DFT results

| Formula | Space group | expt. | Theory | Remark | Total magnetic moment per atom [μB per atom] |
|---|---|---|---|---|---|
| Ca3Y2Te6 | #12 | - | r²SCAN+rVV10 | - | 0.00 |
| Bi16NiPtTi14O56 | #5 | - | r2SCAN meta-GGA | - | 0.00 |
| Ba4TcO6 | R-3c | - | r2SCAN meta-GGA | - | 0.00 |
| VSn3 | #136 | - | DFT (PBEsol) | - | 0.00 |
| cubic La2O3 | Ia-3 | - | r2SCAN meta-GGA | - | 0.00 |
| CsNi3Ge2Si2 | #166 | - | r²SCAN+rVV10 | - | 0.00 |
| ScIr3Ga2 | #65 | - | r2SCAN meta-GGA | - | 0.00 |
| Sc6CoSb2 | P-62m | - | r2SCAN meta-GGA | - | 0.37 |
| Co2MnGe | #63 | Co2MnGe (Fm-3m): saturation moment per atom 1.28 μB | r2SCAN meta-GGA | - | 1.27 |
| PbS3 | #113 | - | rev-vdW-DF2 | - | 0.00 |
| LaNb2C3 | #71 | - | r2SCAN meta-GGA | - | 0.00 |
| MgSc2NbN4 | #65 | - | r2SCAN meta-GGA | - | 0.00 |
| Li2ThI6 | #150 | - | r²SCAN+rVV10 | - | 0.00 |
| Ba7Ca8ZnO16 | #31 | - | r²SCAN0 | - | 0.00 |
| Sm3Au3Sb4 | #220 | - | r2SCAN meta-GGA | 4f moments left out | 0.00 |
| DyIn3O6 | #54 | - | r2SCAN meta-GGA | 4f moments left out | 0.00 |
| RhSnCl5 | #14 | - | HSEsol | - | 0.00 |
| Zn(OH)F | Cmc21 | - | r2SCAN meta-GGA | - | 0.00 |
| LiCr4Rh(CO)20(C2HNF2)3(CN)F2 | #1 | - | r²SCAN+rVV10 | the magnetic order is undecided | 0.04 |
| Ti3V2As3 | #193 | - | r²SCAN+rVV10 | the magnetic order is undecided | 0.06 |
| Sr3Ga3Ge2TaO14 | P321 | - | HSE06 hybrid DFT | - | 0.00 |
| BeAl2O4 | #227 | - | HSE06 hybrid DFT | - | 0.00 |
| Gd7Cu16TaO32 | #5 | - | HSE06 hybrid DFT | the magnetic order is undecided | 1.05 |
| Ba3Sr3ScInIr2O12 | #155 | - | r2SCAN meta-GGA | - | 0.00 |